DFT results

compound; space group; system; theory; result
Tc₃UC; No. 221; -; GGA-PBEsol; bulk elastic modulus 284 GPa
TiRbF₅; No. 59; -; r²SCAN; ΔHf -3.6 eV per atom
CaGeN2; I-42d; -; r²SCAN; average LO phonon energy 64 meV
Rh₂PtMgO₆; No. 65; -; r²SCAN; "largest site-resolved magnetic moment 0.36 μ_B; net magnetization 0.17 T; spin polarization ratio at the Fermi energy (absolute value) 82 %; magnetic energy difference ΔE = E_other − EFM (lowest-energy other order) 22.7 meV per magnetic atom"
Ra₂SbI; No. 166; -; r2SCAN+rVV10; computed band gap Eg 1.3 eV
PtBi2; Fm-3m; -; r2SCAN+rVV10; ΔHf -0.2 eV per atom
ordered Mg₀.₅Zn₀.₅Te; No. 31; -; r2SCAN+rVV10; net magnetization 0.0 μB per atom
Bi₂PoTe₂; No. 166; -; r2SCAN with spin-orbit coupling; signed inversion gap at the r2SCAN level (positive if normal, negative if inverted) -0.72 eV
Be₄CuPt; No. 216; -; isotropic Eliashberg theory in PBEsol; Tc (isotropic Migdal–Eliashberg) 0.0 K
MoTeO6; Pc; -; r²SCAN; low-frequency dielectric constant 18
lanthanum oxytelluride (La₂O₂Te); No. 164; -; r2SCAN+rVV10; "crystal density 6.49 g cm⁻³; cohesive energy of the solid 6.56 eV per atom"
Ta₄In₁₁F₂₄; No. 2; -; r2SCAN+rVV10; "crystal density 5.79 g cm⁻³; E_hull (compound itself excluded from the hull) 31 meV/atom; cohesive energy of the solid 4.70 eV per atom; total DOS at the Fermi energy 0.08 per eV per atom"
epsilon1-copper germanide; No. 59; -; GGA-PBE; net magnetization 0.0 μB per atom
PdBaP; No. 187; -; r²SCAN; atomic volume 24 Å3/atom
CaSnSiS4; Pnma; -; HSE; computed direct gap Eg^dir 3.31 eV
Tl₂HgTb₃; No. 123; -; a learned potential, quasi-harmonic to first order, on a structure that the potential relaxed and DFT didn't; "average linear thermal expansion coefficient at 300 K (machine-learning potential) 14.2 ppm/°C; Grüneisen γ (300 K, ML potential) 1.86; MLIP-predicted isochoric thermal pressure coefficient at 300 K 2.95 MPa/K; lattice thermal expansion coefficient (1/a)(da/dT) at 300 K with an ML potential 32.4 ppm/°C; αb (300 K, MLIP) 32.4 ppm/°C; thermal expansion coefficient along the c axis at 300 K from a machine-learned potential -22.3 ppm/°C"
nitrosyl chloride (NOCl); No. 62; -; r2SCAN+D4; "Vzz(Cl) 11.17 10²¹ V/m²; field-gradient asymmetry (Vxx − Vyy)/Vzz at the Cl nucleus 0.88; ³⁵Cl NQR frequency 12.39 MHz; ³⁵Cl nuclear quadrupole coupling constant 22.07 MHz"
Cd₂Lu; No. 191; -; r²SCAN; net magnetization 0.0 μB per atom
BiCaO₂Br; No. 63; -; an optimally tuned hybrid (PBE-based); "tuned fraction of short-range exact exchange 43.6 %; ⟨r²⟩ − ⟨r⟩² of the Wannier function used for tuning 2.03 Å²"
Zr2V12P7; P-6; -; GGA-PBEsol; computed band gap Eg 0.0 eV
Zn4SCl6; F-43m; -; r2SCAN+rVV10; computed band gap Eg 4.2 eV
ReUB₄; No. 65; -; r²SCAN; "largest site-resolved magnetic moment 1.32 μ_B; net magnetization 0.00 T; spin polarization ratio at the Fermi energy (absolute value) 0.0 %; magnetic energy difference ΔE = E_other − EFM (lowest-energy other order) -19 meV per magnetic atom"
Pd₂LaP₂; No. 139; -; optB86b-vdW; "crystal density 7.85 g cm⁻³; E_hull (compound itself excluded from the hull) -3 meV/atom; total DOS at the Fermi energy 0.30 per eV per atom"
BeHfB; No. 187; -; GGA-PBE; computed band gap Eg 0.0 eV
PdLiSb; No. 63; -; GGA-PBEsol; "phonon-limited resistivity along the most conductive direction at 300 K 31.34 μΩ·cm; ratio of the largest to the smallest principal resistivity 3.03; phonon contribution to the electrical resistivity at 77 K (Ziman formula) 9.30 μΩ·cm; temperature coefficient of the phonon-limited resistivity at 300 K 0.35 % per K; τ_Drude(300 K) 16.7 fs; Drude plasma frequency ωp from PBEsol 2.52 eV"
RbCdN₃O₆; No. 146; -; r²SCAN; ΔHf -0.7 eV per atom
IrMo₆Si; No. 200; -; r²SCAN; net magnetization 0.0 μB per atom
Tl2HgSiTe4; I-42m; -; r2SCAN with spin-orbit coupling; signed inversion gap at the r2SCAN level (positive if normal, negative if inverted) 1.14 eV
YBO₂Se; No. 36; -; r²SCAN; "crystal density 3.60 g cm⁻³; E_hull (compound itself excluded from the hull) -2 meV/atom; cohesive energy of the solid 6.42 eV per atom"
K3Cu3Bi2; R-3m; -; r2SCAN+rVV10, averaged at 300 K; direction-averaged hole mass 0.79 mₑ
SnTl₄S₃; No. 130; -; HSE; computed band gap Eg 0.8 eV
TiP₂Se₂S₄; No. 43; gap: HSE06, wavelength: 589, thickness: 500; r2SCAN+rVV10 with independent particles and HSE06's gap, at long wavelengths; "static refractive index in the independent-particle approximation 2.56; static birefringence Δn (IPA) 0.295"